{"compound": "Nb2Ru3Ge2", "space_group": "R3m, no. 160", "method": "PET-OMat-S (machine-learned potential)", "elastic constant C44 [GPa]": 70.83, "highest zone-centre vibration of the computed cell [cm⁻¹]": 247.2, "Poisson's ratio (Hill average)": 0.332, "longitudinal speed of sound in a polycrystal [km/s]": 5.751, "transverse speed of sound in a polycrystal [km/s]": 2.886, "elastic Debye temperature [K]": 380.6}
{"compound": "Co2Al2Ge", "space_group": "P-3m1, no. 164", "method": "SevenNet-l3i5 (machine-learned potential)", "elastic constant C44 [GPa]": 67.33, "Poisson's ratio (Hill average)": 0.311, "longitudinal speed of sound in a polycrystal [km/s]": 6.274, "transverse speed of sound in a polycrystal [km/s]": 3.288, "elastic Debye temperature [K]": 459.3}